DFT results

formula & case & theory & remark & XPS chemical shift ΔEb of the Zn 2p level relative to its mean in the defect-free film [eV] \\
\hline
amorphous In-Ga-Zn-O (In:Ga:Zn = 2:1:2) & Zn atom (neighbours O at 1.90, 1.94 and 2.06 Å; H at 1.60 Å; nearest metal Ga at 2.93 Å; 1.6 Å from the defect) at interstitial H (charge -1; as H on metal; nearest metals Zn at 1.6 Å, Ga at 1.8 Å, In at 2.8 Å, In at 3.1 Å and In at 3.3 Å) & HSE06 ΔSCF on r2SCAN geometries & not checked against measurements; a learned potential made the glass; usually not the lowest form at this charge; without the cell's charged background, about 0.2 eV higher per unit of positive charge & -0.14 \\
amorphous gallium zinc oxide with an atomic Ga:Zn ratio of 1:2 & Zn atom (neighbours O at 1.93, 2.18 and 2.36 Å; H at 1.53 Å; nearest metal Zn at 2.83 Å; 1.53 Å from the defect) at an O vacancy holding two H (charge 0; as two H on metals; the missing O was bonded to 1 Ga and 3 Zn; nearest metals Ga at 1.8 Å, Zn at 2.1 Å, Zn at 2.2 Å, Zn at 3.1 Å and Zn at 3.2 Å) & r2SCAN ΔSCF & not checked against measurements; a learned potential made the glass; includes a lasting rearrangement of the glass & 0.65 \\
amorphous In-Ga-Zn oxide (In:Ga:Zn = 1:1:4) & Zn atom (neighbours O at 1.92, 1.93, 1.97 and 1.99 Å; nearest metal Zn at 2.90 Å; 2.46 Å from the defect) at interstitial H (charge +1; as a hydroxyl; nearest metals Zn at 2.4 Å, Zn at 2.5 Å, Zn at 2.5 Å, Zn at 2.7 Å and In at 3.2 Å) & LAK ΔSCF on r2SCAN geometries & not checked against measurements; a learned potential made the glass; without the cell's charged background, about 0.2 eV higher per unit of positive charge & 0.08 \\
amorphous In-Ga-Zn oxide (In:Ga:Zn = 4:1:1) & Zn atom (neighbours O at 1.91, 2.02, 2.09, 2.10 and 2.37 Å; nearest metal In at 2.99 Å), defect-free, quenched sample 5 & HSE06 ΔSCF on r2SCAN geometries & not checked against measurements; a learned potential made the glass & -0.20 \\